Simulation summary

1. L10 MnPt: revTPSS formation energy -0.51 eV/atom
2. hcp Mg: r2SCAN0 bulk modulus 40 GPa [measured: bulk modulus 35.4 GPa (hcp, polycrystal)]